Hf28N29 (R-3m) by r2SCAN+rVV10 → density 13.47 g/cm^3, decomposition energy (negative if stable) 32 meV/atom, energy of cohesion 7.70 eV/atom, density of states at the Fermi energy 0.13 per eV per atom
hexagonal B<sub>10</sub>Hf<sub>7</sub>N<sub>2</sub> (P-6m2) by GGA-PBEsol → density 12.00 g/cm^3, decomposition energy (negative if stable) 18 meV/atom, density of states at the Fermi energy 0.14 per eV per atom
rhombohedral C<sub>8</sub>O<sub>15</sub>S (R3) by r2SCAN+rVV10 → density 1.73 g/cm^3, decomposition energy (negative if stable) 32 meV/atom, energy of cohesion 5.74 eV/atom
rock-salt hafnium carbide by r²SCAN → density 12.66 g/cm^3, energy of cohesion 8.07 eV/atom, density of states at the Fermi energy 0.115 per eV per atom [lab value: density 12.76 g/cm³ (cubic, theoretical (fully dense)), cohesive energy 1510 kJ/mol (B1)]